{"compound": "O3 on ruthenium(0001) with a chd precoverage of 1.9 per nm²", "system": "1.59 nm² cell, chd: 1,3-cyclohexadiene", "method": "r2SCAN+rVV10//rev-vdW-DF2", "remark": "the same calculation in rev-vdW-DF2 missed its lab check on clean surfaces; includes a transfer of charge that depends on the cell, and is probably overstated; an adsorbed state may be short-lived; only a state on top of the layer, and a chemisorbed one may have been missed; it may split as it lands", "adsorption energy (negative if bound) [eV]": -1.38}
{"compound": "Al(CH3CH(CH2)CH3)F2 adsorbed on Al-terminated NiAl(100)", "method": "rev-vdW-DF2", "remark": "this method missed its lab check", "adsorption energy (negative if bound) [eV]": -2.64, "formation energy (against Al(s), CH4(g), HF(g) and H2(g)) [eV]": -2.76}
{"compound": "Al(C2H5)2(acac)* on Al–Ru-terminated RuAl(110)", "system": "acac: acetylacetonate", "method": "RPBE//rev-vdW-DF2", "remark": "the same calculation in rev-vdW-DF2 missed its lab check", "adsorption energy (negative if bound) [eV]": 0.17, "formation energy (against Al(s), CH4(g), H2O(g) and H2(g)) [eV]": 7.89}
{"compound": "Mo(PhMe)2 adsorbed on Mo(110) precovered with 1.1 PhMe per nm²", "system": "A = 1.75 nm²", "method": "RPBE//rev-vdW-DF2", "remark": "the same calculation in rev-vdW-DF2 missed its lab check on clean surfaces", "adsorption energy (negative if bound) [eV]": 0.48, "change in adsorption energy from the clean surface (positive if weaker) [eV]": 0.44}
{"compound": "dicobalt hexacarbonyl tert-butylacetylene adsorbed on bare In0.5Ga0.5As(110)", "system": "intact molecule, surface coverage 0.51 nm^-2", "method": "rev-vdW-DF2//r2SCAN+rVV10", "remark": "the same calculation in r2SCAN+rVV10 missed its lab check; the alloy is an ordered stand-in", "adsorption energy (negative if bound) [eV]": -0.61}
{"compound": "CH3CH2OH on PF3-precovered Rh(111) (3.0 PF3/nm²)", "system": "A = 1.01 nm²", "method": "r2SCAN+rVV10//rev-vdW-DF2", "remark": "the same calculation in rev-vdW-DF2 missed its lab check on clean surfaces; the slab's lower magnetic state isn't used", "adsorption energy (negative if bound) [eV]": -1.08, "change in adsorption energy from the clean surface (positive if weaker) [eV]": -0.13}
{"compound": "AlCl3 adsorbed at 6.6 I nm⁻² precoverage on the Al-terminated γ-TiAl(110) surface", "system": "A = 1.37 nm²", "method": "rev-vdW-DF2", "remark": "this method missed its lab check on clean surfaces; the surface itself rearranges; may include a further rebuilding of the surface", "adsorption energy (negative if bound) [eV]": -0.80}
{"compound": "dicobalt hexacarbonyl tert-butylacetylene adsorbed on Si0.5Ge0.5(100), with OH on each dimer's Si and H on its Ge, on alternate sides of the row", "system": "intact molecule, surface coverage 0.41 nm^-2", "method": "HSE06-D3//r2SCAN+rVV10", "remark": "not checked against measurements; one random arrangement of the alloy", "adsorption energy (negative if bound) [eV]": -0.87}
{"compound": "WOF3_ad on the Si termination of tetragonal WSi2(112) already bearing O adatoms at an areal density of 12.9 nm⁻²", "system": "A = 1.24 nm²", "method": "optB88-vdW//rev-vdW-DF2", "remark": "the same calculation in rev-vdW-DF2 missed its lab check on clean surfaces; the surface itself rearranges; the layer rearranges into a higher form than its reference, and a lower one may exist; may include a further rebuilding of the surface", "adsorption energy (negative if bound) [eV]": -1.78}
{"compound": "AlH3(N(CH3)3) adsorbed on Al/Sc-terminated Al3Sc(111) precovered with 7.7 Br per nm²", "system": "A = 1.16 nm²", "method": "rev-vdW-DF2", "remark": "this method missed its lab check on clean surfaces; an adsorbed state may be short-lived; only a state on top of the layer, and a chemisorbed one may have been missed; it may split as it lands", "adsorption energy (negative if bound) [eV]": -0.39}
{"compound": "Co(CO)3(NO) adsorbed on a silicon-terminated CoSi2(111) slab precovered with 8.1 chlorine atoms per nm²", "system": "A = 1.12 nm²", "method": "RPBE//rev-vdW-DF2", "remark": "the same calculation in rev-vdW-DF2 missed its lab check on clean surfaces; the surface itself rearranges", "adsorption energy (negative if bound) [eV]": 0.13, "change in adsorption energy from the clean surface (positive if weaker) [eV]": -0.08}
{"compound": "Ni(iPr-dad)2 adsorbed on Ni/Si-terminated NiSi(111) precovered with 0.6 iPr-dad per nm²", "system": "1.54 nm² cell, iPr-dad: 1,4-diisopropyl-1,4-diazabutadiene", "method": "RPBE//rev-vdW-DF2", "remark": "the same calculation in rev-vdW-DF2 missed its lab check on clean surfaces; the layer rearranges into a higher form than its reference, and a lower one may exist", "adsorption energy (negative if bound) [eV]": 2.07, "change in adsorption energy from the clean surface (positive if weaker) [eV]": 1.18}